DFT results

At the DFT-PBEsol level, Ru2MnPt3Ni2 (space group Cmmm) shows a density of states N(E) averaged over approximately E_F ± 0.2 eV of 1.496 states/eV per atom, a spin polarization P close to the Fermi level of -1.60 % and a maximum site-projected spin moment of 2.618 μB.
At the DFT-PBEsol level, LaIrSi3 (space group I4mm) (-1.5% biaxial strain in the (110) plane) shows a density of states N(E) averaged over approximately E_F ± 0.2 eV of 0.325 states/eV per atom, an energy relative to the unstrained structure of 6.238 meV atom⁻¹ and an average of the two in-plane principal stresses (tension taken as positive) of -3.756 GPa.
At the r2SCAN+rVV10 level, SbNbTe4 (space group P-6m2) shows a density of states N(E) averaged over approximately E_F ± 0.2 eV of 0.705 states/eV per atom.
According to DFT-PBEsol, Nb3Ag (space group P2/m) has a density of states N(E) averaged over approximately E_F ± 0.2 eV of 0.740 states/eV per atom and a mean carrier speed at the Fermi energy of 4.112 10⁵ m/s.